compound	space group	method	E_f [eV/atom]
Hf2ZrNiPd3As4	Pm, monoclinic	r²SCAN	-0.84
GdCu2O4	I4_1/a, tetragonal	r²SCAN	-1.86
Sc3RhN	Cmcm, orthorhombic	r²SCAN	-1.22
BaAgAuSiTe4	C2	r2SCAN+rVV10	-0.60
Ti2Rh3Ir3	Pm, monoclinic	r²SCAN	-0.69
Zn2InSn2	P4/mbm	r²SCAN	0.17
LiGaHfCl6	P-31c, trigonal	r2SCAN+rVV10	-1.86
CeTi2O5	P-1, triclinic	r2SCAN+U	-3.42
Li2HgSnF8	Cmmm, orthorhombic	r²SCAN	-2.59
C16H13N3S2	P21	r2SCAN+rVV10	0.01
BaY4In5	P4/mmm	r²SCAN	-0.59
CuMo6Se6	C2/m, monoclinic	r2SCAN+rVV10	-0.44